Simulation summary

Q: What does a learned potential, on a structure that it relaxed and DFT didn't give for tantalum molybdenum carbide (Ta₂Mo₂C₃) (R3̄m) (partner: Co(0001), face: (0 0 1))?
A: The ML force field W_adh for the interface with Co(0001) (MLFF-optimised structure, not re-optimised by DFT) is 4.92 J m⁻².